[G0W0@r2SCAN, with spin-orbit coupling where it matters, averaged at 300 K, over all directions] cubic zirconium oxysulfide: average electron effective mass m_e* from G0W0 = 1.18 m0
[DFT-r2SCAN] NaTiO2 (space group P63/mmc): mean atomic volume = 10.7 Å³/atom
[DFT-r2SCAN] MgAl2 (space group Fd-3m): magnetization M = 0.00 Bohr magnetons per atom
[DFT-r2SCAN] In₆S₆ScSe₂ (space group No. 225): volumetric mass density = 5.12 g/cm³, cohesive energy E_c = 3.57 eV/atom, Fermi-level density of states = 0.374 per eV per atom
[DFT-HSE06] Cu₂LiTaTe₄ (space group No. 111): calculated E_g^dir = 2.12 eV, calculated SOC-corrected band gap = 1.73 eV, volumetric mass density = 5.72 g/cm³, energy relative to competing phases = 18 meV per atom
[r2SCAN, at 0 K, by one route] AlN (space group Pmn21): spontaneous polarization = 90.8 μC cm⁻² [measured: AlN (wurtzite, P63mc): spontaneous polarisation = 5.5 μC/cm² (along c, magnitude, from stacking fault potential, uncertainty 0.032, electron holography)]
[r2SCAN+rVV10] Li₂Sn₂Te₃ (space group No. 166): mean atomic volume = 28.4 Å³/atom
[r2SCAN+DMFT at 600 K with no U on the anions and a fixed double counting] Ge₃Mn₅N₁₄Zn₆ (space group No. 146), double counting: fixed, bands: r2scan, kelvin: 600, wavelength: 5000: energy gap of the paramagnetic phase in the DMFT optical-response calculation = 0.0 eV, DMFT-calculated reflectivity R at λ = 5000 nm = 74 %, α(5000 nm) from DMFT = 16.5 per μm, conductivity spectral weight from 0 to 0.5 eV in DMFT, normalised to its band-theory value = 91 %, solar-weighted absorptance of a smooth, flat surface from dynamical mean-field theory = 64 %, visible light transmittance of a 10 nm metal film (DMFT) = 51 %